Calculated properties

## ferroelectric orthorhombic HfO2, hafnium-site tantalum neighboring oxygen-site nitrogen (Ta_Hf–N_O), C1-symmetric defect at the 3-fold O site, q = +1
PBEsol at r2SCAN's lattice results
bond length N-Ta (at the defect): 1.987 Å

## HfSi2 (Cmcm), free-standing 0.55 nm thick (001) film, 3 atomic layers, 300 K, current along [1-10]
r²SCAN results
remark: not checked against measurements
ballistic conductance per width: 4.03 G₀/nm
ballistic conductance per cross-sectional area: 0.572 ×10¹⁵ S/m²
ratio to the bulk's ballistic conductance per area: 2.35
ratio to the bulk's conductivity (at the same constant relaxation time): 3.08